First-principles data

Within hybrid DFT (HSE06), a near-interfacial O_i defect in a heterostructure of a-Al2O3 on bixbyite In2O3(001) (0.4 Å into the amorphous Al2O3 from interface 2, bonded to 2 Al + 1 In at charge +2, bonded to 4 Al at charge -2, Fermi level at the VBM of bixbyite In2O3, against O2 molecules) (remark: one site in one model; the defect moves or rebonds away from this site; a lower state of another sort isn't counted; not checked against measurements) is found to have a formation energy (q = +2) of -0.27 eV.